With r²SCAN, we obtain for the (100) face of monoclinic titanium molybdenum carbide (Ti₂Mo₂C₃) (#12) (terminated by TiMo over 2 C and, on the other side, terminated by C over TiMo) an average surface energy of the two slab faces of 3.39 J/m2 and a mean tensile surface stress τ (in-plane average) of -0.5 N/m.
With r²SCAN, we obtain for tetragonal AgCuHgSiSe₄(103) surface (#82) (terminated by Se over Si and, on the other side, terminated by Ag over Se) an average surface energy of the two slab faces of 0.33 J/m2 and a mean tensile surface stress τ (in-plane average) of 0.5 N/m.
Calculations on the (211) surface of SrMn7O12 (Im-3) (ending in O over SrMn (out of SrMn3), O, O and O and, on the other side, ending in O over 2 Mn (out of SrMn3) and O) with r²SCAN yield an average surface energy of the two slab faces of 1.33 J/m2 and a mean tensile surface stress τ (in-plane average) of 1.2 N/m.
With r2SCAN+rVV10, we obtain for hexagonal ordered MoSe₀.₅S₁.₅(0001) surface (#187) (terminated by S over Mo, S, S, Mo, S and Se and, on the other side, terminated by S over Mo, S and Se) an average surface energy of the two slab faces of 0.19 J/m2, a cleavage energy Ecl of 24.3 meV/Å² and a mean tensile surface stress τ (in-plane average) of 0.0 N/m.
Calculations on the (101) face of tetragonal lithium uranium oxide (Li₄UO₅) (#87) (terminated by Li over O and, on the other side, terminated by O over Li, O and U) with r²SCAN yield an average surface energy of the two slab faces of 0.89 J/m2 and a mean tensile surface stress τ (in-plane average) of -0.2 N/m.
With r²SCAN, we obtain for monoclinic Ag₂Ga₂TeS₃(201̄) surface (#5) (terminated by S over Ga and, on the other side, terminated by Ag over S) an average surface energy of the two slab faces of 0.37 J/m2 and a mean tensile surface stress τ (in-plane average) of -0.2 N/m.
With r²SCAN, we obtain for the (010) face of orthorhombic barium magnesium titanium oxide (BaMg₂Ti₂O₇) (#44) (terminated by O over 2 Mg and, on the other side, terminated by TiO₂ over BaO) an average surface energy of the two slab faces of 1.22 J/m2, an energy of occupied surface states above the valence band maximum of 0.61 eV and a mean tensile surface stress τ (in-plane average) of 3.1 N/m.
Calculations on the (001) face of tetragonal calcium platinum aluminum phosphide (Ca₂Pt₇AlP₃) (#119) (terminated by a half-occupied layer of Ca over Pt and, on the other side, terminated by a half-occupied layer of Ca over P) with r²SCAN yield an average surface energy of the two slab faces of 1.31 J/m2 and a mean tensile surface stress τ (in-plane average) of 1.3 N/m.
With r2SCAN+rVV10, we obtain for monoclinic CuInTeS(110) surface (#9) (terminated by Cu over S and, on the other side, terminated by Te over In) an average surface energy of the two slab faces of 0.54 J/m2 and a mean tensile surface stress τ (in-plane average) of 0.1 N/m.
Calculations on the (001) face of tetragonal RuGa₃ intermetallic (#136) (terminated by a half-occupied layer of Ga over Ga and, on the other side, terminated by a half-occupied layer of Ga over RuGa) with r²SCAN yield an average surface energy of the two slab faces of 1.67 J/m2 and a mean tensile surface stress τ (in-plane average) of 0.8 N/m.
With r2SCAN+rVV10, we obtain for the (100) surface of MgMnGa4Se8 (P-4) (ending in Se over half a plane of Se and MnGa2 and, on the other side, ending in Se over half a plane of Se and MgGa2) an average surface energy of the two slab faces of 0.68 J/m2, an energy of occupied surface states above the valence band maximum of 0.71 eV and a mean tensile surface stress τ (in-plane average) of 0.1 N/m.
Calculations on hexagonal dimanganese phosphide(101̄0) surface (terminated by Mn over P, Mn and Mn and, on the other side, terminated by Mn over P, Mn and MnP) with r²SCAN yield an average surface energy of the two slab faces of 1.66 J/m2 and a mean tensile surface stress τ (in-plane average) of -0.4 N/m.
With r²SCAN, we obtain for the (101) surface of HoNiB4 (I4/mmm) (ending in half a plane of B over Ho and, on the other side, ending in half a plane of B over 4 B) an average surface energy of the two slab faces of 2.66 J/m2 and a mean tensile surface stress τ (in-plane average) of 1.0 N/m.
Calculations on the (110) face of tetragonal silver magnesium tin telluride (Ag₂MgSnTe₄) (#82) (terminated by AgSnTe₂ over AgMgTe₂ and, on the other side, terminated by AgMgTe₂ over AgSnTe₂) with r2SCAN+rVV10 yield an average surface energy of the two slab faces of 0.47 J/m2 and a mean tensile surface stress τ (in-plane average) of 0.5 N/m.
With r2SCAN+rVV10, we obtain for cubic ordered In₀.₇₅Ga₀.₂₅Sb(110) surface (#215) (terminated by Sb over 2 In and, on the other side, terminated by InGaSb₂ over Sb) an average surface energy of the two slab faces of 0.57 J/m2 and a mean tensile surface stress τ (in-plane average) of 0.5 N/m.
With r2SCAN+rVV10, we obtain for 3R-tantalum(IV) selenide(0001) surface (#160) (terminated by Se over Ta) an average surface energy of the two slab faces of 0.19 J/m2, a cleavage energy Ecl of 23.4 meV/Å² and a mean tensile surface stress τ (in-plane average) of 0.0 N/m.